| formula | space group | theory | remark | magnetic moment [μB per atom] |
|---|---|---|---|---|
| Ru2Ta3O10 | P42/mnm | r2SCAN meta-GGA | the magnetic order is undecided | 0.07 |